Calculated properties

With HSE06, we obtain for HfZn5 (Cmmm) a volume per atom of 16.0 A^3/atom.

With r2SCAN, we obtain for ordered Mg0.75Cd0.25Te (P-43m) (-1.5% [111] uniaxial strain) a strain-induced change in total energy of 1.227 meV atom⁻¹ and a uniaxial tensile stress (negative in compression) of -0.735 GPa.

With rMS-RPBEl, we obtain for AgLa3 (P4/mmm) (at the lattice parameters of La3Cu) a theoretical band gap of 0.00 eV.

Calculations on YHBr2 (P63/mmc) (under biaxial strain of -1.2% in the (0001) plane) with PET-MAD-S 1.6+D3(BJ) (machine-learned potential) (remark: without LO-TO splitting) yield a top zone-centre optical mode of 1224 cm^-1.

Calculations on AlNiPtCo2Si (I212121) with SG4 yield an electronic DOS in a window of about ±0.4 eV centered on the Fermi energy of 0.996 states/eV per atom.

With MACE-MPA-0 (machine-learned potential), we obtain for Cd2MgPClI2 (Pm) a bulk elastic modulus of 16 GPa.

With HISS, we obtain for AlZn3 (I4/mmm) a theoretical band gap of 0.00 eV.

With MS1, we obtain for SrRu2SiAs (I4mm) a volume per atom of 18.7 A^3/atom.

Calculations on Ga5InN5Sb (P3m1) with LDA yield a volume per atom of 14.4 A^3/atom.

With LDA, we obtain for rhombohedral bismuth (R-3m) a theoretical band gap of 0.00 eV. Measurements on Bi (R-3m) find a smallest direct gap of 0.01 eV (0 K, L-point gap of a semimetal, indirect band overlap).

With PBEsol, we obtain for AuSn2 (Pnnm) an electronic DOS in a window of about ±0.2 eV centered on the Fermi energy of 0.335 states/eV per atom.

With HSE06, we obtain for MoPt2 (Immm) (+1.6% biaxial strain in the (100) plane) a lowest zone-center optical phonon frequency (negative if imaginary) of 105.5 cm^-1.

Calculations on ZnCuAgSc (F-43m) with HSEsol yield a volume per atom of 15.8 A^3/atom.

Calculations on AlAuInSc (Pmmm) with WC yield an electronic DOS in a window of about ±0.2 eV centered on the Fermi energy of 0.449 states/eV per atom.

Calculations on ordered Sn0.5Si0.5O2 (Cmmm) (under biaxial strain of -3% in the (001) plane) with HSE06 yield a theoretical band gap of 4.67 eV.

With PBEsol, we obtain for Cs3BO3 (P63/m) (remark: doubtful) a static dielectric constant κ of 5.8.

With PBEsol, we obtain for Pd2VLi (P4/mmm) (remark: without LO-TO splitting) a top zone-centre optical mode of 413 cm^-1.

Calculations on Bi2SrO4 (C2/m) (at the lattice parameters of CaBi2O4) with optB86b-vdW yield a theoretical minimum direct energy gap of 2.033 eV.

With HSE06, we obtain for AlAgSeS (I212121) a theoretical band gap of 2.70 eV.

Calculations on InGeTe2 (R-3m) (+3% biaxial (0001) strain at constant perpendicular cell length) with r2SCAN yield a theoretical band gap of 0.00 eV.

Calculations on calcium titanate-type magnesium aluminate (+1.5% [100] uniaxial strain) with r2SCAN yield a theoretical band gap of 6.08 eV.

Calculations on Cd2ScBiO6 (R3) with PBE0+SOC yield an elastic tensor component C33 of 196.1 GPa, an elastic tensor component C44 of 70.55 GPa, a Poisson's ratio from the Hill-averaged bulk and shear moduli of 0.305, a polycrystalline longitudinal elastic wave velocity vl of 5.804 km s⁻¹, a transverse elastic wave velocity in the polycrystal of 3.074 km s⁻¹ and a Debye temperature derived from elastic moduli of 436.8 K.

Calculations on FeMoV2 (Fm-3m) with revTPSS yield a volume per atom of 12.7 A^3/atom.

With r2SCAN, we obtain for Nb2Pt3 (I4/mmm) (remark: without LO-TO splitting) a top zone-centre optical mode of 220 cm^-1.

Calculations on Hg2Cd3Se3Te2 (Cm) with HISS yield a volume per atom of 30.9 A^3/atom.

With r2SCAN, we obtain for Nb2V (Cmmm) an electronic DOS in a window of about ±0.2 eV centered on the Fermi energy of 1.602 states/eV per atom.

With HSE06, we obtain for SnPd2Ag2Sb (P4mm) a theoretical band gap of 0.00 eV.

Calculations on MgYNO (Pmc21) (on the lattice of MgLaNO) with DD-RSH-CAM yield a theoretical band gap of 3.17 eV.

With HSE06, we obtain for AgCNSe (Pnnm) (at the lattice parameters of AgCNS) a theoretical band gap of 3.11 eV.

With PBEsol, we obtain for CuMgSrSi2 (I-4m2) a bulk elastic modulus of 70 GPa.

With HSE06, we obtain for RuVMoC (P-3m1) (remark: doubtful: it includes the strain energy of another functional's geometry) a formation energy from the elements of -0.23 eV/atom.

Calculations on RhKO2 (Fd-3m) with LDA yield a theoretical band gap of 1.29 eV.